Computed values

## YAG (YAG), interstitial As atom
r2SCAN with HSE06 band edges results
remark: a lower state may be missing; an unsure finite-size correction; the host's gap may be too narrow
transition level (3+/5+) above E_v: 1.44 eV
transition level (3+/5+) below E_c: 4.81 eV
transition level (1+/3+) above E_v: 3.52 eV
transition level (1+/3+) below E_c: 2.73 eV

## normal spinel magnesium aluminate, Cu incorporated on the Mg sublattice
HSE06 results
remark: less sure for a partly filled d or f shell; the host's gap may be too narrow; this method missed its lab check
donor level (0/1+) above E_v: 0.96 eV
donor level (0/1+) below E_c: 6.22 eV
acceptor level (1−/0) above E_v: 4.11 eV
acceptor level (1−/0) below E_c: 3.07 eV